DFT results

Crystal, Case, Method, Remark, Thermochemical threshold Eth(0 K) [eV]
the gas-phase dissociative electron attachment e⁻ + BiBr2 → BiBr + Br⁻, -, B2GP-PLYP-D3(BJ)//ωB97X-D3(BJ), not checked against measurements, -0.96
the gas-phase dissociative ionization e⁻ + Pt(CO)2(SMe2) → Pt(CO)(SMe2)⁺ + CO + 2 e⁻, -, r2SCAN-D4//ωB97X-D3(BJ), not checked against measurements, 9.05
gas-phase ion-pair dissociation e⁻ + WOCl3 → WCl3⁺ + O⁻ + e⁻, -, B2GP-PLYP-D3(BJ)//ωB97X-D3(BJ), not checked against measurements; a ground state's spin is unsure, 14.03
dissociative electron attachment to gas-phase SiOCl(OH) forming OH⁻ and SiOCl, -, CCSD(T)//ωB97X-D3(BJ), not checked against measurements, 3.50
the gas-phase dissociative ionization e⁻ + BCl(NH2) → B(NH2)⁺ + Cl + 2 e⁻, -, PBE0-D3(BJ)//ωB97X-D3(BJ), not checked against measurements, 12.80
gas-phase dissociative electron attachment e⁻ + GaHMeCl → GaHMe⁻ + Cl, -, B2GP-PLYP-D3(BJ)//ωB97X-D3(BJ), not checked against measurements, 3.68
the gas-phase dissociative electron attachment e⁻ + CClBrI2 → CBrI2 + Cl⁻, -, B2GP-PLYP-D3(BJ)//ωB97X-D3(BJ), not checked against measurements, -0.71
reaction OsI2(g) + e⁻ → OsI(g) + I⁻(g), -, ωB97M-V//ωB97X-D3(BJ), "not checked against measurements; includes a large, rough spin-orbit shift", -0.02
HfCl2(NH2)⁺ + NH2⁻ channel in the electron-impact ion-pair dissociation of gas-phase HfCl2(NH2)2, -, r2SCAN-D4//ωB97X-D3(BJ), not checked against measurements, 11.02
reaction SiCl3(OSiH3)(g) + e⁻ → SiCl2(OSiH3)(g) + Cl⁻(g), -, ωB97M-V//ωB97X-D3(BJ), not checked against measurements, 1.31
gas-phase ion-pair formation e⁻ + HfCp2Br → HfCpBr⁺ + Cp⁻ + e⁻, -, B2GP-PLYP-D3(BJ)//ωB97X-D3(BJ), not checked against measurements, 9.38
the gas-phase dissociative electron attachment e⁻ + MoMeCl5 → MoMeCl4⁻ + Cl, -, ωB97M-V//ωB97X-D3(BJ), not checked against measurements; far from the other functionals, -2.80
dissociative electron attachment to gas-phase CrO2(OH) forming OH⁻ and CrO2, -, r2SCAN-D4//ωB97X-D3(BJ), not checked against measurements; the double hybrid and the other functionals disagree, 2.77
gas-phase dissociative ionization e⁻ + CoCp(PH3) → Co(PH3)⁺ + Cp + 2 e⁻, -, B2GP-PLYP-D3(BJ)//ωB97X-D3(BJ), not checked against measurements, 9.83
reaction WH2F4(g) + e⁻ → WHF4(g) + H⁻(g), -, B2GP-PLYP-D3(BJ)//ωB97X-D3(BJ), not checked against measurements, 1.53
the gas-phase dissociative electron attachment e⁻ + HMe-amd → Me-amd + H⁻, "parent molecule: N,N'-dimethylacetamidine", PBE0-D3(BJ)//ωB97X-D3(BJ), not checked against measurements, 3.30